RaCoCl<sub>4</sub> (I4<sub>1</sub>/amd, tetragonal) by r2SCAN+U+rVV10 => absolute local spin moment on Co including SOC 2.59 μ_B
Ta<sub>6</sub>CoSn<sub>2</sub> (P-62m, hexagonal) by r2SCAN meta-GGA => computed VBM–CBM gap 0.0 eV